Simulation summary

DFT (r2SCAN) predicts that Ta$_5$Cu (space group C2/m) has a formation energy of 0.17 eV atom⁻¹.